r2SCAN+rVV10 run on Ge₂TeSe₂S₄ (C2/m, monoclinic) finished: E_mix (ref. Ge₂TeSe₆ and Ge₂TeS₆, both C2/m) = 19.13 meV per atom